At the HSE06 level, tetragonal Rb<sub>4</sub>HfS<sub>4</sub> (space group I-42m) (at 2 GPa) shows a relative volume change of -19.74 %. According to r²SCAN, NaFeP (space group P4/nmm) (at 3 GPa) has a relative volume change of -4.417 %.